compound & space group & theory & calculated band gap [eV] \\
\hline
ZnAl$_2$I$_8$ & C2/m, No. 12 & r²SCAN+rVV10 & 2.5 \\
Ba$_2$LaCr$_2$TaO$_8$ & P4/mmm, No. 123 & HSE06 & 1.1 \\
CaAg2CrF8 & P2/m & HSE06 & 0.6 \\
Hf$_6$TiSb$_2$ & P-62m, No. 189 & r²SCAN & 0.0 \\